Calculated properties

Crystal	Theory	Phonon cutoff frequency from r2SCAN [cm-1]	ω of the most imaginary phonon mode (vdW-corrected r2SCAN, negative, 0 if absent) [cm-1]	Minimum optical phonon frequency at q = 0 (r2SCAN, imaginary given as negative) [cm-1]
nevskite (BiSe)	r2SCAN+rVV10, harmonic	175	0	16